With DFT-r2SCAN, we obtain for copper indium gallium selenide (Cu2InGaSe4) (Pmn21, No. 31) a ρ of 5.63 g/cm³, an energy relative to competing phases of 10 meV atom⁻¹ and an E_coh of 3.45 eV atom⁻¹.

Calculations on Cs3Pa3As2P4 (P-3m1, No. 164) with DFT-r2SCAN yield a B_0 of 45 GPa.

With HSE06+D3, we obtain for LiCu2PS4 (Pnma) a formation energy from the elements of -0.59 eV atom⁻¹.

Calculations on the (001) surface of Sc2HfN3 (P4/nmm) with DFT-r2SCAN yield a work function Φ of 1.69 eV.

With DFT-r2SCAN, we obtain for Tl2GeF6 (R-3m, No. 166) a B_0 of 27 GPa.

Calculations on Li2Ni2Ga3 (C2/m) with DFT-r2SCAN yield a V/N of 13.1 Å3/atom.

With r2SCAN+U, we obtain for holmium manganese oxide (Ho2Mn2O7) (Fd-3m, No. 227) a formation energy from the elements of -2.94 eV atom⁻¹.

With DFT-HSE06, we obtain for strontium zirconium oxide (Sr6ZrO8) (Fm-3m, No. 225) a theoretical smallest direct band-gap energy E_g,dir of 5.32 eV.

Calculations on the (110) surface of Mo3As (Pm-3n) with DFT-r2SCAN yield a specific surface energy of 1.76 J/m2.

Calculations on mercury iridium selenide (HgIr2Se4) (P21/m, No. 11) with DFT-HSE06 yield a theoretical bandgap energy of 0.81 eV.

With DFT-r2SCAN, we obtain for TiTc (Pm-3m) a ρ of 8.20 g/cm³, an energy relative to competing phases of -48 meV atom⁻¹, an E_coh of 6.00 eV atom⁻¹ and an electronic density of states at the Fermi level N(E_F) of 0.79 per eV per atom.

Calculations on Sr3NiCu2 intermetallic (Cmcm, No. 63) with DFT-PBEsol yield a ρ of 4.75 g/cm³, an energy relative to competing phases of 55 meV atom⁻¹ and an electronic density of states at the Fermi level N(E_F) of 0.52 per eV per atom.